Calculated properties

Within RPBE ΔSCF on r2SCAN+rVV10 geometries, a surface Mo atom (bonded to 10 Mo, and to C of the adsorbate; level with the adsorbate-free surface's top heavy atom; one of 2 alike) beside intact adsorbed SiPh(OMe)3 on bare Mo(110) surface (0.65 nm⁻² coverage) (remark: its lab check passed, but had no case like this) is found to have a Mo 3d5/2 BE (vs. EF, one-point calibration to experiment) of 227.68 eV and a Mo 3d5/2 binding energy shift relative to the substrate peak of -0.22 eV.